According to r2SCAN+rVV10, monoclinic Ba₂ZnGeO in No. 11 has a bulk modulus B_0 of 48 GPa.
According to r2SCAN meta-GGA, TiVCrMn in P4mm has a bulk modulus B_0 of 83 GPa.
According to r2SCAN meta-GGA, La10Si17 in Imm2 has a bulk modulus B_0 of 78 GPa.
At the r2SCAN meta-GGA level, triclinic Ti₂Ta₃W in No. 2 shows a bulk modulus B_0 of 182 GPa.
Experiment gives Mn3O4 (I41/amd) a bulk modulus of 137.4 GPa. At the r2SCAN+U level, tetragonal Mn₃O₄ in No. 88 shows a bulk modulus B_0 of 160 GPa.
At the r2SCAN meta-GGA level, tetragonal Ta₂Ru₅AlB₂ in No. 127 shows a bulk modulus B_0 of 286 GPa.
At the r2SCAN meta-GGA level, monoclinic Sr₃NiGa₃ in No. 12 shows a bulk modulus B_0 of 36 GPa.
According to r2SCAN+rVV10, rhombohedral PbBi₆Te₁₀ in No. 166 has a bulk modulus B_0 of 31 GPa.
According to r2SCAN meta-GGA, orthorhombic ZrGaSn in No. 63 has a bulk modulus B_0 of 97 GPa.
According to r2SCAN+rVV10, rhombohedral C₂₇H₃₄N₆RuSi₃ in No. 146 has a bulk modulus B_0 of 9 GPa.
At the r2SCAN+rVV10 level, tetragonal C₁₀H₆Br₄Cl₂HgN₂ in No. 117 shows a bulk modulus B_0 of 16 GPa.
At the r2SCAN meta-GGA level, monoclinic Mn₂TiS₄ in No. 12 shows a bulk modulus B_0 of 70 GPa.